r2SCAN+rVV10 run on tetragonal P5Sr8Te [I-4] finished: absorption of a small sphere in water (400 to 700 nm) = 3.8 μm²/μm³, absorption of a small sphere in water (700 to 1350 nm) = 3.3 μm²/μm³
r2SCAN run on tetragonal AsCa2NNi [P4/mmm] finished: absorption of a small sphere in water (400 to 700 nm) = 25 μm²/μm³, absorption of a small sphere in water (700 to 1350 nm) = 3.5 μm²/μm³
r2SCAN run on orthorhombic Ag5Ca6Zn [Cmmm] finished: absorption of a small sphere in water (400 to 700 nm) = 45 μm²/μm³, absorption of a small sphere in water (700 to 1350 nm) = 6.9 μm²/μm³
r2SCAN run on tetragonal Au2SbY [I4/mmm] finished: absorption of a small sphere in water (400 to 700 nm) = 16 μm²/μm³, absorption of a small sphere in water (700 to 1350 nm) = 5.0 μm²/μm³
r2SCAN run on Pa3P4 [I-43d] finished: absorption of a small sphere in water (400 to 700 nm) = 10 μm²/μm³, absorption of a small sphere in water (700 to 1350 nm) = 5.4 μm²/μm³
r2SCAN+rVV10 run on monoclinic Ba2La3S6 [C2/m] finished: absorption of a small sphere in water (400 to 700 nm) = 1.7 μm²/μm³, absorption of a small sphere in water (700 to 1350 nm) = 3.5 μm²/μm³
r2SCAN run on hexagonal Ag3InZn3 [P6_3/m] finished: absorption of a small sphere in water (400 to 700 nm) = 11 μm²/μm³, absorption of a small sphere in water (700 to 1350 nm) = 3.1 μm²/μm³
r2SCAN run on orthorhombic Cu2RhSr [Pmmn] finished: absorption of a small sphere in water (400 to 700 nm) = 17 μm²/μm³, absorption of a small sphere in water (700 to 1350 nm) = 6.0 μm²/μm³